Q: What does r2SCAN give for barium hexafluoroiridate(IV) in R-3?
A: The electrons per atom (filled shells, Ba 5p) is 6.0, the band centre from the valence band top (filled shells, Ba 5p) is -11.08 eV, the electrons per atom (filled shells, Ir 5d) is 6.4, the band centre from the valence band top (filled shells, Ir 5d) is -3.22 eV, the electrons per atom (filled shells, F 2p) is 5.6 and the band centre from the valence band top (filled shells, F 2p) is -4.47 eV.

Q: What does r2SCAN give for orthorhombic MnCoSi in Pnma?
A: The electrons per atom (filled shells, Mn 3d) is 5.7, the band centre from the Fermi level (filled shells, Mn 3d) is -2.98 eV, the electrons per atom (filled shells, Co 3d) is 8.0, the band centre from the Fermi level (filled shells, Co 3d) is -2.37 eV, the electrons per atom (filled shells, Si 3p) is 3.2 and the band centre from the Fermi level (filled shells, Si 3p) is -4.45 eV.